DFT-r2SCAN gives tetragonal (P42/nmc) Hf0.5Zr0.5O2 with Ba on 3.12% of the cation sites and compensating vacancies on 1.56% of the O sites (clamped to the polar phase's (111) plane at -3% biaxial strain, in its own lowest orientation, one quasi-random Zr16Hf15BaO63 cell) (remark: the same calculation in r2SCAN+rVV10 missed its lab check; the tetragonal cell is distorted, and is tetragonal only on average) an energy relative to the polar orthorhombic Pca2_1 film of -30.2 meV per formula unit.